Simulation summary

Within r2SCAN, O vacancy with 2 added H atoms near the amorphous HfO2/amorphous InGa3Zn2O8 interface (2.0 Å into the amorphous HfO2 from interface 1) (remark: one site in one model; includes a wider rearrangement of the stack; a lower structure may be missing; the passivant doesn't stay bonded at the defect; not checked against measurements) is found to have an E_bind (>0 if bound) with respect to 2 separate H_i at 3.8 Å inside a-HfO2, E_F at the a-InGa3Zn2O8 valence-band maximum of -0.45 eV, a binding energy relative to 2 separated H interstitials 3.8 Å deep in amorphous HfO2 (positive for binding), with the Fermi level at the a-InGa3Zn2O8 midgap of -0.45 eV and an energy gained by binding 2 separate interstitial H atoms from 3.8 Å into a-HfO2 (positive if bound), E_F at the bottom of the a-InGa3Zn2O8 conduction band of -0.45 eV.